DFT results

At the r2SCAN meta-GGA level, CsHgTlCl6 in P312, #149 (+2% [11-20] uniaxial strain) shows a calculated smallest direct gap of 2.495 eV. According to r²SCANh, CuHg2GaTe4 in I-42m has a calculated smallest direct gap of 0.513 eV.